Formula, Space group, System, Theory, Remark, Surface energy γ [J/m2]
ScTa2O6, P321, (21-31) face, DFT-r2SCAN, -, 1.3
Zr2Ga3, Fdd2, (131) face, DFT-PBEsol, -, 1.9
Nb5Ga2Sb, I4/mcm, (114) face, DFT-r2SCAN, -, 2.2
Y2ThCo, Pnma, (031) surface, DFT-r2SCAN, -, 1.1
SnTe3, P4/mmm, (201) surface, r2SCAN+rVV10, perhaps lowered by a distortion, 0.3
Y2Hf2N3, C2/m, (31-1) face, r2SCAN+rVV10, -, 1.6
Ti2V2Ru, I4/mmm, (103) face, DFT-r2SCAN, -, 2.5
α-PbBiVO5, -, (100) face, DFT-r2SCAN, -, 0.3